Ir3PdGa4 (P4/mmm) by r2SCAN meta-GGA → iridium 5d occupation number per atom 8.1, occupied Ir 5d band centre relative to EF -3.53 eV, palladium 4d occupation number per atom 9.3, occupied Pd 4d band centre relative to EF -4.12 eV, gallium 4s occupation number per atom 1.0, occupied Ga 4s band centre relative to EF -8.49 eV
NaIn(AsO4)F (C2/c) by r2SCAN meta-GGA → arsenic 4p occupation number per atom 1.2, VBM-referenced center of mass of the occupied As 4p partial DOS -4.13 eV, oxygen 2p occupation number per atom 5.0, VBM-referenced center of mass of the occupied O 2p partial DOS -1.82 eV, fluorine 2p occupation number per atom 5.6, VBM-referenced center of mass of the occupied F 2p partial DOS -3.42 eV